1. Sr6IrPd [C2/m]: r2SCAN+rVV10 electrons per atom (filled shells, Ir 5d) 9.0, band centre from the Fermi level (filled shells, Ir 5d) -1.72 eV, electrons per atom (filled shells, Pd 4d) 9.8, band centre from the Fermi level (filled shells, Pd 4d) -2.82 eV